crystal, space group, theory, remark, ΔH_mix relative to AgF (Pm-3m) and LiF (Pm-3m) [meV per atom]
AgLi3F4, Im-3m, SevenNet-0 (machine-learned potential), doubtful: the cell and its end members may not have kept one structure, 139.8